Calculated properties

Calculations on the (110) surface of cubic BaZrO$_{3}$ in Pm-3m with r2SCAN meta-GGA yield an E$_{surf}$ of 1.35 J/m2.

Calculations on the (010) surface of SrPb$_{7}$Ti$_{12}$O$_{32}$ in Cm with r²SCAN+rVV10 yield an E$_{surf}$ of 1.22 J/m2.

Calculations on the (170) surface of TaWB in Cmcm with r2SCAN meta-GGA yield an E$_{surf}$ of 3.69 J/m2.

With r²SCAN+rVV10, we obtain for the (10-17) surface of Pb$_{2}$TeSe in R-3m an E$_{surf}$ of 0.44 J/m2.